When an O atom (bonded to 2 In and 1 Ga; 2.75 Å from the defect) at interstitial H (charge +1; as a hydroxyl; nearest metals Ga at 2.4 Å, In at 2.6 Å, In at 2.7 Å, Zn at 2.8 Å and In at 3.0 Å) in amorphous phase of In-Ga-Zn-O with 3:1:1 cation stoichiometry is calculated with LAK on r2SCAN geometries (remark: such values missed their lab check; a learned potential made the glass), the ¹⁷O QCC (C_Q) is 5.34 MHz.
We ran r²SCAN on an In atom (with a share of the trapped electrons; neighbours O at 2.10, 2.13, 2.15 and 2.26 Å; nearest metal In at 2.67 Å; 4.56 Å from the defect) at interstitial H (charge -1; as a hydroxyl; nearest metals In at 2.6 Å, Zn at 2.6 Å, In at 2.6 Å, In at 2.9 Å and Zn at 2.9 Å) in non-crystalline In-Zn oxide of metal composition In:Zn = 1:1 (remark: a learned potential made the glass; metals trap two of the electrons, and in HSE06 such forms are almost never as stable as charge +1; includes a lasting rearrangement of the glass) and found that its increase in s-electron count within the atomic sphere relative to the same atom without the defect is 0.07.